Simulation summary

beta-Ge3N4 (P63/m), -1.2% biaxial strain in the (0001) plane by PW91 -> mean electron mass 0.25 electron masses
HfTiSi₂O₈ (Pmmm, orthorhombic), -4.5% biaxial (010) strain at constant perpendicular cell length by PET-OMAD-S+D3(BJ) (machine-learned potential) -> energy relative to the unstrained cell 97.20 meV/atom, mean in-plane stress, positive in tension -40.07 GPa